formula; system; functional; ²⁵Mg nuclear quadrupole coupling constant [MHz]; N↑ − N↓ in the atom's Voronoi cell [electrons]
rock salt MgO; N_O–Na_Mg center, charge -1, spin 1/2, about C4v symmetry, nucleus: Mg with 5 O at 2.05 to 2.11 Å and 1 N at 2.10 Å, 2.1 Å from the atom with the most spin; r²SCAN on HSE06 geometries; 0.52; 0.049